First-principles data

Within DFT (r2SCAN), tetragonal Zn2SeS [P-4m2, #115] is found to have an enthalpy of mixing ΔH_mix from the F-43m end members ZnSe and ZnS of 9.489 meV atom⁻¹.